{"formula": "orthorhombic Mg4La2PtCu", "sg": "Amm2", "case": "Co_Cu defect, substitution level 1/4", "xc": "optB88-vdW", "remark": "doubtful: it includes the strain energy of another functional's geometry", "energy of substitution [eV]": 0.26}
{"formula": "Ge5Si", "sg": "P21", "case": "Sn substituting for Ge (site 2 of 5), 1 in 20", "xc": "HSE06", "energy of substitution [eV]": 0.39}
{"formula": "hexagonal TiCrC2", "sg": "P6_3/mmc", "case": "N_C defect, substitution level 1/16", "xc": "LDA", "remark": "doubtful: it includes the strain energy of another functional's geometry", "energy of substitution [eV]": -1.90}
{"formula": "L21 NbRu2Al", "case": "Ag_Nb defect, substitution level 1/8", "xc": "HSE06", "energy of substitution [eV]": 4.48}
{"formula": "TiAl3-type Pd3In", "sg": "I4/mmm", "case": "Pt_In defect, substitution level 1/8", "xc": "r2SCAN", "energy of substitution [eV]": 1.93}
{"formula": "rhombohedral BaAl", "sg": "R-3m", "case": "Ga_Al defect, substitution level 1/14", "xc": "vdW-DF3-opt1", "remark": "doubtful: it includes the strain energy of another functional's geometry", "energy of substitution [eV]": -0.42}
{"formula": "trigonal ZrTaSe4", "sg": "P-3m1", "case": "Bi_Se defect (next to 3 Ta), substitution level 1/16", "xc": "rVV10", "remark": "doubtful", "energy of substitution [eV]": 1.76}
{"formula": "monoclinic Cd2Hg2Zn3Te7", "sg": "Cm", "case": "Bi_Te defect (site 2 of 7), substitution level 1/21", "xc": "SevenNet-0 (machine-learned potential)", "energy of substitution [eV]": 0.95}
{"formula": "rhombohedral Sr2LuBiO6", "sg": "R-3", "case": "Sn_Bi defect, substitution level 1/4", "xc": "r2SCAN", "energy of substitution [eV]": -0.93}
{"formula": "monoclinic Ba2V3O9", "sg": "P2_1", "case": "Sr_Ba defect (10-fold site), substitution level 1/4", "xc": "r2SCAN", "energy of substitution [eV]": 0.13}
{"formula": "tetragonal Rh4Zn2SnSi", "sg": "P4/mmm", "case": "Sb_Sn defect, substitution level 1/4", "xc": "LDA", "remark": "doubtful: it includes the strain energy of another functional's geometry", "energy of substitution [eV]": 0.62}
{"formula": "yuanjiangite (AuSn)", "case": "Pd_Au defect, substitution level 1/16", "xc": "r2SCAN+D3(BJ)-ATM", "energy of substitution [eV]": -0.78}
{"formula": "YAu8Al2", "sg": "C2/m", "case": "Zr substituting for Y, 1 in 4", "xc": "r2SCAN+SOC", "remark": "doubtful: it includes the strain energy of another functional's geometry", "energy of substitution [eV]": 1.41}
{"formula": "monoclinic PdAgF4", "sg": "C2/c", "case": "S_F defect (2-fold site), substitution level 1/16", "xc": "LDA", "remark": "doubtful: it includes the strain energy of another functional's geometry", "energy of substitution [eV]": 0.95}
{"formula": "β-cobalt", "case": "Ca_Co defect, substitution level 1/27", "xc": "r2SCAN", "energy of substitution [eV]": 2.95}
{"formula": "tetragonal V2SiO5", "sg": "I4_1/amd", "case": "Cd_V defect, substitution level 1/8", "xc": "r2SCAN+D3(BJ)-ATM", "energy of substitution [eV]": 3.10}